Computed values

Within MACE-MPA-0 (machine-learned potential), NbCo<sub>2</sub>Al (P4/mmm, #123) (remark: without LO-TO splitting) is found to have a highest zone-center phonon of 318 cm⁻¹.